When Mo12Al3Si (Pmmm) is calculated with r²SCAN, the single-crystal elastic constant C44 is 116 GPa, the single-crystal elastic constant C55 is 115 GPa and the single-crystal elastic constant C66 is 115 GPa. We ran r2SCAN+rVV10 on La6Bi3SbSe2 (C2/m) and found that its single-crystal elastic constant C11 is 102 GPa, its single-crystal elastic constant C12 is 31.5 GPa, its single-crystal elastic constant C13 is 46.1 GPa, its single-crystal elastic constant C22 is 102 GPa, its single-crystal elastic constant C23 is 46.2 GPa and its single-crystal elastic constant C33 is 86.2 GPa.